Simulation summary

Q: What does r²SCAN+U+rVV10 give for BaCrCl4 [C2/m]?
A: The hole eff. mass (b direction) is 14 m_0 and the mh* (∥ a) is 18 m_0.

Task: estimate the r2SCAN meta-GGA result for LiAgNpO5 [C2/c].
Answer: m*h (∥ [10−1]) 0.84 m_0, hole eff. mass (b direction) 4.7 m_0 and m*h (13° off [101]) 8.0 m_0

Q: What does r²SCAN+rVV10 give for KLiCdSe2 [P3m1]?
A: The ab-plane hole mass is 0.97 m_0 and the hole effective mass along the c axis is 3.5 m_0.

Q: What does r2SCAN meta-GGA give for Na4TlY3O8 [R-3m]?
A: The ab-plane hole mass is 1.9 m_0 and the hole effective mass along the c axis is 5.7 m_0.

Q: What does r²SCAN+rVV10 give for CH3ClN4O4 [P21/c]?
A: The mh* (∥ a) is 5.6 m_0.

Q: What does r2SCAN meta-GGA give for CuZn2AlS4 [I-42m]?
A: The ab-plane hole mass is 1.8 m_0 and the hole effective mass along the c axis is 1.2 m_0.

Q: What does r2SCAN meta-GGA give for Li2BaAsH [Cmcm]?
A: The hole effective mass along the c axis is 0.23 m_0, the mh* (∥ a) is 0.44 m_0 and the hole eff. mass (b direction) is 3.9 m_0.

Task: estimate the r2SCAN meta-GGA result for RbIn(SO4)2 [C2/m].
Answer: hole eff. mass (b direction) 2.7 m_0, effective hole mass along a direction 20° from the a axis 4.7 m_0 and mh at 20° to the (001) plane normal 18 m_0

Task: estimate the r2SCAN meta-GGA result for RbSO4F [P-1].
Answer: effective hole mass along a direction 19° from the a axis 8.5 m_0 and m*h (∥ [1−11]) 12 m_0

Task: estimate the r2SCAN meta-GGA result for SrCuO2I [Cmcm].
Answer: mh* (∥ a) 0.50 m_0 and hole effective mass along the c axis 0.59 m_0

Q: What does r²SCAN+rVV10 give for Rb2AuO2 [I4/mmm]?
A: The ab-plane hole mass is 8.1 m_0.

Task: estimate the r2SCAN meta-GGA result for TlCuFeSe2 [I-4m2].
Answer: ab-plane hole mass 1.3 m_0 and hole effective mass along the c axis 4.0 m_0